Computed values

Q: What does optB88-vdW//rev-vdW-DF2 give for AlH3(N(CH3)3) adsorbed on Al/Rh-terminated RhAl(110) precovered with 15.8 Rh per nm² (surface cell area 1.01 nm²) (remark: the same calculation in rev-vdW-DF2 missed its lab check on clean surfaces; an adsorbed state may be short-lived; it may split as it lands)?
A: The energy of adsorption (negative = exothermic) is -3.56 eV.

Q: What does HSE06-D3//r²SCAN+rVV10 give for SF6 on a GaN(0001) slab with OH on three out of four top Ga atoms and H2O on the others (molecular adsorption, coverage 0.95 nm⁻²) (remark: not checked against measurements; the slab has an unscreened polarization field; the surface is metastable, as it has a lower form)?
A: The adsorption energy, defined as E(adsorbate/surface) − E(surface) − E(free adsorbate) is -0.19 eV.

Q: What does RPBE//rev-vdW-DF2 give for Ru(dmpd)2 adsorbed on Ru(0001) precovered with 5.0 O per nm² (1.59 nm² cell, dmpd: 2,4-dimethylpentadienyl) (remark: the same calculation in rev-vdW-DF2 missed its lab check on clean surfaces)?
A: The energy of adsorption (negative = exothermic) is 1.32 eV and the shift in adsorption energy vs. the clean surface (positive if weaker) is 0.36 eV.

Task: estimate the RPBE//rev-vdW-DF2 result for TiCpCl3 adsorbed on Si-terminated C54-TiSi2(111) precovered with 8.8 Si per nm² (surface cell area 1.82 nm²) (remark: the same calculation in rev-vdW-DF2 missed its lab check on clean surfaces; the search may have missed a lower arrangement of the layer).
Answer: energy of adsorption (negative = exothermic) 0.30 eV